DFT results

| formula | symmetry | experiment | method | formation enthalpy [eV/atom] |
|---|---|---|---|---|
| K2Mg(CO3)2 | R-3m | - | r2SCAN+rVV10 | -2.1 |
| triclinic FeGe(OH)6 | P1, No. 1 | - | vdW-DF3-opt2 | -1.2 |
| orthorhombic Ag8SiS6 | - | - | HSEsol | -0.3 |
| orthorhombic palladium iodate | Pbca, No. 61 | - | DFT-PBEsol | -0.4 |
| tetragonal scheelite BiVO4 | I41/a | - | revPBE | -1.8 |
| beta-lead dioxide | - | formation enthalpy -277.4 kJ/mol (tetragonal, 298 K) | r2SCAN0 | -0.9 |
| AgSbO3 | Fd-3m | - | LAK | -1.2 |
| rhombohedral Li3Al2 | R-3m, No. 166 | - | DFT-PBEsol | -0.2 |